Computed values

[HSE06 on r²SCAN geometries] amorphous In-Ga-Zn oxide (In:Ga:Zn = 1:1:2), O atom (bonded to 1 In, 1 Ga and 1 Zn; 3.14 Å from the defect) at interstitial H (charge -1; as a hydroxyl; nearest metals Zn at 2.3 Å, In at 2.5 Å, In at 2.8 Å, Zn at 2.8 Å and Ga at 3.1 Å) (remark: such values missed their lab check; a learned potential made the glass; it may ionize in a larger cell; metals trap two of the electrons, and in HSE06 such forms are almost never as stable as charge +1; includes a lasting rearrangement of the glass): ¹⁷O quadrupole coupling constant (C_Q) = 5.39 MHz
[DFT-r2SCAN] TiAl3 (I4/mmm), C migration by the interstitial mechanism, at the highest saddle for diffusion in three dimensions, C next to 1 Ti and 3 Al: lower C vibrational frequency ħω normal to the jump path in a rigid host lattice = 49 meV, higher vibrational energy ħω of C perpendicular to the migration path (host atoms fixed) = 111 meV
[harmonic transition-state theory on RPBE//rev-vdW-DF2] surface reaction CH3NCCH* + O* ⟶ CH2NCCH* + OH* on the Ru(10-11) slab: log10 k_fwd (s⁻¹ per site, unit coverages) at 200 °C = -4.3, log10 k_fwd (s⁻¹ per site, unit coverages) at 300 °C = -1.4, log10 k_fwd (s⁻¹ per site, unit coverages) at 400 °C = 0.7, log10 of the reverse rate constant in s⁻¹ at 300 °C, per site at unit coverages = 5.4
[DFT-HSE06] nitrogen substituting for oxygen in amorphous indium gallium oxide with In:Ga = 1:5, O site originally coordinated by two Ga at 1.83 and 1.85 Å and one In at 2.13 Å (remark: a learned potential made the glass; not checked against measurements, and a related check on crystals missed; a single hole may be bound too weakly; one site in one model): U_eff = 0.69 eV
[DD-r²SCAN] monoclinic gallium oxide, W on the Ga site, Ga site in a shell of 6 O, mean radius 2.00 Å, charge states +1 and 0 with net moments of 2 μB and 3 μB respectively (remark: the host also self-traps holes; such values missed their lab check): classical (Franck-Condon) emission energy for radiative hole capture at charge 0 = 3.55 eV
[r²SCAN+rVV10] bare Pt(111) surface, reaction RuCp2 → C10H9Ru* + H* (by C-H scission; RuCp2 = bis(cyclopentadienyl)ruthenium), 1.07 nm² periodic slab model (remark: this method missed its lab check on barriers; a higher saddle may lie on the way; crowded by its periodic images; its electronic state is in doubt; the adsorbed molecule has a nearly broken bond): activation barrier from the adsorbed state = 0.81 eV
[r²SCAN + Boltzmann transport with a constant mean free path] Chevrel-phase Mo3Se4, at the r2SCAN equilibrium geometry (remark: not checked against measurements): transverse orbital magnetoresistance ratio averaged over three axes for field times mean free path of 100 T nm = 4.7 %, transverse orbital magnetoresistance ratio averaged over three axes for field times mean free path of 1000 T nm = 120 %, orbital contribution to the longitudinal magnetoresistance at Bλ = 100 T nm, averaged over x, y and z = 3.1 %, orbital contribution to the longitudinal magnetoresistance at Bλ = 1000 T nm, averaged over x, y and z = 53 %
[DFT-r2SCAN] amorphous multicomponent oxide with In, Ga and Zn cations in a mole ratio of 3:1:1, O atom (bonded to 3 In and 1 Ga; 2.82 Å from the defect) at an O vacancy holding one H (charge +1; as H on metal; the missing O was bonded to 2 In and 1 Ga; nearest metals Ga at 1.6 Å, In at 2.2 Å, In at 2.6 Å, In at 3.2 Å and In at 3.6 Å) (remark: such values missed their lab check; a learned potential made the glass): ¹⁷O quadrupole coupling constant (C_Q) = 3.81 MHz, quadrupole asymmetry parameter η = 0.38
[HSE06-D3(BJ)//r²SCAN+rVV10 with a CCSD(T) cluster correction] α-cristobalite SiO2(101) with 4.9 single silanols per nm², etch step (*O)Si(OH)3 + H3PO4(g) → *OH + Si(OH)3(OPO(OH)2)(g) (H3PO4 breaking the last Si-O back bond; once the site has reacted with 2 H2O), 1.63 nm² cell (remark: not checked against measurements): E_ads of the reactant (negative if bound) = -1.35 eV, net energy change from isolated reactants to isolated products = 0.60 eV
[r²SCAN+rVV10//rev-vdW-DF2] CH3C(CH2)(CH3)NH2* → CH3C(CH)(CH3)NH2* + H* on Ni(111) (remark: the same calculation in rev-vdW-DF2 missed its lab check): transition-state energy relative to the adsorbed reactant = 0.48 eV
[RPA@PBEsol//r²SCAN+rVV10] InMe3 adsorbed on amorphous Al2O3 with 7.2 OH per nm², molecular adsorption, coverage 0.90 nm⁻² (remark: not checked against measurements; one small patch, and a learned potential made the glass; the surface is metastable, as it has a lower form; at best metastable, as a reacted form is lower in r2SCAN+rVV10; a bond of the surface opens): binding energy to the surface (negative if bound) = -1.05 eV
[r²SCAN+rVV10] N/NiAl(110) with 13.0 N atoms nm⁻² adsorbed on the originally clean surface, in-plane supercell area: 0.92 nm2 (remark: a rebuilt layer, which a real surface needn't reach; from a provisional projection): initial-state average ICOHP of the back bonds to Ni left unbroken, for surface Al that gains 3 added N neighbors = -1.32 eV, mean ICOHP of remaining aluminum–nickel back bonds after the modification at surface Al attached to 3 added N = -0.81 eV
[PBEsol on r²SCAN+rVV10 geometries] (100)-oriented TiO2/GeO2 superlattice in the rutile structure, m = 1 and n = 3 cation layers, stress σ = 0, SG P2/m, parent rutile basis (remark: not checked against measurements): average a-axis dynamical effective charge of titanium = 4.31 e, avg. Ti Born effective charge (BEC, bb component) = 4.89 e, mean cc component of the Born effective charge tensor of Ti = 7.60 e, average a-axis dynamical effective charge of germanium = 4.58 e, avg. Ge Born effective charge (BEC, bb component) = 4.43 e, mean cc component of the Born effective charge tensor of Ge = 4.44 e
[ωB97M-V/SMD//B3LYP-D4] Si–N bond cleavage in Si(OH)3-NHSi(OH)3 (silicon nitride cluster model) via acid hydrolysis with aqueous H3O⁺, with 3 extra explicit water molecules and 1 M etchant, via an associative route (remark: this method missed its lab check; ωB97M-V's Si-N barriers are far below those from measured etch rates): in vacuo electronic energy contribution to the free energy of activation at 25 °C = -103.3 kJ mol⁻¹, implicit solvation contribution to the free energy barrier at 25 °C = 63.8 kJ mol⁻¹, ΔZPVE term in ΔG‡ (25 °C) = 18.6 kJ mol⁻¹, finite-temperature enthalpy correction to the Gibbs free energy barrier (without ZPVE) at 25 °C = -4.5 kJ mol⁻¹, entropy term (-TΔS) of the free energy barrier at 25 °C = 63.8 kJ mol⁻¹
[r²SCAN+rVV10] hydrogenated amorphous silicon carbide (a-SiC:H, 42 at.% H, Si40C44H60 cell), reaction Si-Si + NH3 → Si-NH2 + H-Si of one molecule with one Si-Si bond, at one 2.21 Å bond picked as typical, with the attacked Si bonded to 1 H, 2 C and 1 Si, and the leaving Si to 3 C and 1 Si at angles of 88°, 100° and 115° to the bond, in the product (remark: the glass is a bond-switching model; other bonds change too; the attacked bond doesn't fully break): Bader atomic charge Q of the attacked silicon centre = 2.81 e, Bader charge q(Si) of the leaving atom = 2.72 e, q_Bader(N of the molecule) = -1.63 e, Bader charge on the transferred H atom = -0.74 e
[rev-vdW-DF2] reaction Rh(CH2CHCH2)(CO)2(g) → Rh(s) + 1/2 CH3CHCH2(g) + 1/2 CH2CCH2(g) + 2 CO(g) (remark: this method missed its lab check, putting depositions too far uphill): electronic energy of reaction = 1.60 eV, Gibbs reaction energy at 200 °C, all gases at 1 bar each = 0.11 eV, Gibbs reaction energy at 300 °C, all gases at 1 bar each = -0.17 eV, Gibbs reaction energy at 400 °C, all gases at 1 bar each = -0.45 eV
[B2GP-PLYP-D3(BJ)//ωB97X-D3(BJ)] gas-phase dissociative ionization e⁻ + InMe2(CH2tBu) → InMe2⁺ + CH2tBu + 2 e⁻ (remark: not checked against measurements): 0 K thermochemical threshold energy = 8.37 eV
[r²SCAN+rVV10] Si-doped tetragonal Hf0.5Zr0.5O2 (P42/nmc) with 6.25% of the cation sites substituted, -1% biaxial strain relative to the polar phase's (111) plane, lowest-energy orientation for this phase, one Hf15Zr15Si2O64 SQS cell (remark: this method missed its lab check; the tetragonal cell is distorted, and is tetragonal only on average): relative energy with respect to the ferroelectric Pca2_1 film = -40.9 meV per formula unit
[DFT (LDA)] perovskite-phase SrTiO3, single-domain C2/m phase at 0 K, (111) thin film with -3% in-plane biaxial strain, axes apc ≤ bpc ≤ cpc, strain held fixed (remark: the same calculation in r2SCAN+rVV10 missed its lab check; functionals disagree over twofold along one direction; omits the quantum motion that keeps real SrTiO3 non-polar): smallest principal value of the zero-frequency dielectric tensor = 117, middle eigenvalue of ε_static = 143, largest principal component of the total (electronic + ionic) static dielectric tensor = 186
[DD-RSH-CAM] tetragonal lead titanate (P4mm), C on the O site, 2c Wyckoff site, 2 Ti neighbors, mean distance 1.97 Å (remark: a further charge may be stable): most positive stable charge state = 4 e, lowest stable charge state q = -2 e
[DFT-PBEsol] grain-boundary In in fcc Cu, S11 (113)[1-10] symmetric tilt boundary, 0.85 nm² per solute atom (remark: only its sign in r2SCAN was checked against measurements): ΔW_sep per solute atom (Rice-Wang), solute at the most stable site of either fracture surface, negative for embrittlement = -0.90 eV
[PBE0-D3(BJ)] gas-phase reaction SeHPh → Se + C6H6 (remark: not checked against measurements; the products need a change of spin): ΔH‡ (298 K), one step = 190.5 kJ mol⁻¹, Δ‡S (one step, 298 K, 1 bar) = -11 J/(mol K)
[DFT-r2SCAN] WC (P-6m2), O trapped at a vacancy of W, O next to 5 W and 1 C, host C displaced off the lattice sites: q_Bader(O) = -1.21 e, volume of the O atom's Bader basin = 9.6 Å³
[DFT (LDA)] polar orthorhombic (Pca21) ZrO2 with Sc on 6.25% of the cation sites and compensating vacancies on 1.56% of the O sites, stress-free, one quasi-random Zr30Sc2O63 cell, single domain, axis 1 the long one and 3 along the polarization as counted from fluorite (remark: not checked against measurements): e33 piezoelectric coefficient = -1.57 C m⁻², e31 piezoelectric coefficient = -0.88 C m⁻², e32 piezoelectric coefficient = -1.57 C m⁻², e15 piezoelectric coefficient = -0.13 C m⁻², e24 piezoelectric coefficient = 0.78 C m⁻²
[r²SCAN+rVV10] Si(001)(2×1)-H, band of the bend of GeH bonded to three Si (2 modes per cell) at the reacting site before the step BH3(g) + H* → BH2* + H2(g) (at a surface Ge atom next to Si), slab model with a cell area of 2.4 nm²: ω_harm (intensity-weighted mean) = 565 cm⁻¹, ω_harm (D in place of H) = 403 cm⁻¹
[rev-vdW-DF2] cubic titanium tetrabromide: energy change on transforming this structure into a P21/c polymorph = 0.000 eV/atom
[r²SCAN with HSE06 band edges] Al7BN8 (Cm), Sb on the Al site, chemically ordered alloy, 4b position with a first shell of 4 N at a mean radius of 1.90 Å, growth most favourable to this defect, μ − μ_element = 0 eV for Sb and -2.23 eV for Al (remark: the host itself is unstable; the chemical potentials are unsure; not checked against measurements): defect formation energy at the valence band maximum (q = +2) = -1.32 eV, defect formation energy at the valence band maximum (q = +1) = 1.44 eV, defect formation energy at the valence band maximum (q = 0) = 4.39 eV, defect formation energy at the valence band maximum (q = -1) = 9.11 eV, defect formation energy at the valence band maximum (q = -2) = 13.43 eV, defect formation energy at the valence band maximum (q = -3) = 18.50 eV
[HSE06 on r²SCAN geometries] amorphous In-Zn oxide (In:Zn = 5:1), In atom (bonded to 6 O; 2.63 Å from the defect) at interstitial H (charge +1; as a hydroxyl; nearest metals In at 2.6 Å, In at 2.7 Å, In at 2.7 Å, In at 2.8 Å and In at 3.0 Å) (remark: such values missed their lab check, which had only other elements; a learned potential made the glass): C_Q(¹¹⁵In) = -78 MHz
[HSE06 on r²SCAN geometries] amorphous In-Ga-Zn oxide (In:Ga:Zn = 1:3:6), Zn atom (bonded to 5 O; to 4 O without the defect; 2.60 Å from the defect) at interstitial H (charge -1; as a hydroxyl; nearest metals Zn at 2.4 Å, Zn at 2.4 Å, Zn at 2.6 Å, Ga at 2.7 Å and Ga at 2.8 Å) (remark: such values missed their lab check; a learned potential made the glass; metals trap two of the electrons, and in HSE06 such forms are almost never as stable as charge +1; includes a lasting rearrangement of the glass): ⁶⁷Zn NMR quadrupolar coupling parameter C_Q = -12.2 MHz
[r²SCAN + Boltzmann transport with a constant mean free path] B2 ScPt (Pm-3m), r2SCAN structure (remark: not checked against measurements; the lattice has imaginary phonons at 295 K in one or more functionals): transverse orbital magnetoresistance ratio averaged over three axes for field times mean free path of 100 T nm = 0.79 %, transverse orbital magnetoresistance ratio averaged over three axes for field times mean free path of 1000 T nm = 17 %, orbital contribution to the longitudinal magnetoresistance at Bλ = 100 T nm, averaged over x, y and z = 0.42 %, orbital contribution to the longitudinal magnetoresistance at Bλ = 1000 T nm, averaged over x, y and z = 8.1 %
[rev-vdW-DF2] Si2H6 on Si-terminated C54 TiSi2(111) with preadsorbed N(CH3)2 (3.7 nm⁻²), periodic surface cell of 1.36 square nanometres (remark: an adsorbed state may be short-lived; it may split as it lands): q_Bader(ads) = -0.01 e, work function shift upon adsorption = 0.07 eV, harmonic ν_max of the adsorbate = 2159 cm⁻¹
[scalar-relativistic ωB97M-V] isolated neutral Be–In atom pair, collision: head-on, energy: CM frame, electronic state: lowest found (remark: not checked against measurements): distance of closest approach r0 at E = 1000 eV = 0.3658 Å, distance of closest approach r0 at E = 3000 eV = 0.228 Å